Simulation summary

Mo3 Re1 S6 Se2 [Imm2, No. 44], vanadium dopant on a Mo site (next to 6 S), 1 in 6 / HSE06+D3(BJ) / density of states within about 0.4 eV of the Fermi energy 0.127 states/eV per atom
CsHg2TlSe4 [I222] / mTASK / strong-absorption onset (α = 10 μm⁻¹) 2.733 eV / reflectivity at 589 nm 18.57 % / index of refraction n for 589 nm light 2.515 / k at 589 nm 0.000 / index of refraction n for 193 nm light 1.234 / k at 193 nm 0.898
Ag7In2Ga2Sn [Cmmm], Cd substituting for Ag (next to 8 Ag and 4 Sn), 1 in 14 / r²SCAN+SOC (remark: doubtful: it includes the strain energy of another functional's geometry) / energy of substitution 0.08 eV
Ac1 C1 F1 N2(010) surface [P2₁/m, No. 11], 8.2 Å film / HSE06 / electron affinity χ 1.03 eV
Ti5Cr [Cmmm], (100) surface, 8.9 Å film / r²SCAN / surface formation energy 2.05 J m⁻²
Br2 Sn1 [P6₃/m, No. 176], neutral native Br interstitial (Brᵢ), 36-atom cell / LDA / total magnetization of the cell 1 μ_B / highest spin magnetic moment among all atomic sites 0.190 μ_B
Al2 Au2 U1 [Cmme, No. 67] / rVV10 (remark: not the ground state) / magnetization M 0.51 Bohr magnetons per atom
Ge3 Y2(001) surface [Immm, No. 71], 4.2 Å film / optB88-vdW / density of states within about 0.2 eV of the Fermi energy 1.027 states/eV per atom
Hf2Se3Te [Pm] / rVV10 / E_form -1.14 eV per atom
C4 Mo1 Ti1 Zr2 [R3m, No. 160], neutral native C interstitial (Cᵢ), 32-atom cell / LDA / density of states within about 0.4 eV of the Fermi energy 0.264 states/eV per atom
SrZn4O5 [C2/m] / GGA-PBEsol / volume per atom 11.4 Å3/atom
In1 La12 Y3 [P4/mmm, No. 123], neutral missing La atom (VLa) (site 1 of 5), 32-atom cell / r²SCAN (remark: doubtful: the cells may differ in a second way, such as a distortion that only some of them made, so their differences needn't come from the stated change) / maximum change in position of a host atom 1.108 Å